formula & symmetry & case & functional & remark & result \\
\hline
TaCo2Al & Fm-3m & Re substituting for Ta, 1 in 8 & PBEsol & - & length of lattice vector a 5.876 Å; average nearest-neighbor distance at the 8-coordinate dopant site 2.522 Å; atomic volume change ΔΩ/Ω$_0$ -0.643 % \\
Sc$_6$ZnBi$_2$ & P$\bar{6}$2m & - & r2SCAN & - & length of lattice vector a 7.832 Å; unit-cell edge length c 3.974 Å \\
La$_2$PtAuZn$_4$ & Amm2 & - & r2SCAN & - & length of lattice vector a 7.058 Å; cell length b 4.544 Å; unit-cell edge length c 10.06 Å \\
ZnGa4Al5 & P-1 & Ge substituting for Ga (site 2 of 2), 1 in 20 & PBEsol & - & length of lattice vector a 2.904 Å; cell length b 2.880 Å; unit-cell edge length c 19.65 Å; average nearest-neighbor distance at the 12-coordinate dopant site 2.883 Å; atomic volume change ΔΩ/Ω$_0$ 0.134 % \\
Co4B6O13 & I-43m & S substituting for O (4-fold site), 1 in 26 & r2SCAN & not the ground state & length of lattice vector a 7.551 Å; average nearest-neighbor distance at the 4-coordinate dopant site 2.209 Å; atomic volume change ΔΩ/Ω$_0$ 3.428 % \\
HfSe$_3$ & P2$_1$/m & substitutional magnesium on the hafnium site, Mg doping level: 25% & r2SCAN+rVV10 & - & length of lattice vector a 5.449 Å; cell length b 3.738 Å; unit-cell edge length c 9.783 Å; average nearest-neighbor distance at the 8-coordinate dopant site 2.988 Å; atomic volume change ΔΩ/Ω$_0$ 4.558 % \\
KFeSSe & P2 & - & r2SCAN & - & length of lattice vector a 5.539 Å; cell length b 11.58 Å; unit-cell edge length c 7.174 Å \\
Hf$_4$ZrS$_{10}$ & P$\bar{3}$m1 & substitutional tantalum on the hafnium site (site 2 of 2), substituted fraction x = 1/12 & r2SCAN+D3(BJ) & - & length of lattice vector a 3.618 Å; unit-cell edge length c 29.34 Å; average nearest-neighbor distance at the 6-coordinate dopant site 2.486 Å; atomic volume change ΔΩ/Ω$_0$ -1.121 % \\
Mn$_2$CoPdNi$_4$ & Pmmm & substitutional iron on the cobalt site, substituted fraction x = 1/4 & PBEsol & - & length of lattice vector a 3.577 Å; cell length b 3.577 Å; unit-cell edge length c 7.095 Å; average nearest-neighbor distance at the 12-coordinate dopant site 2.493 Å; atomic volume change ΔΩ/Ω$_0$ 0.216 % \\
Al$_6$PAsSb$_4$ & P1 & - & r2SCAN & - & length of lattice vector a 4.223 Å; cell length b 8.463 Å; unit-cell edge length c 9.421 Å \\
K2MgC2O6 & R-3m & Al substituting for C, 1 in 8 & r2SCAN & - & length of lattice vector a 5.247 Å; unit-cell edge length c 17.17 Å; average nearest-neighbor distance at the 3-coordinate dopant site 1.668 Å; atomic volume change ΔΩ/Ω$_0$ 3.591 % \\
La$_3$IrPt$_2$ & C2/m & - & r2SCAN & - & length of lattice vector a 13.90 Å; cell length b 4.599 Å; unit-cell edge length c 9.808 Å \\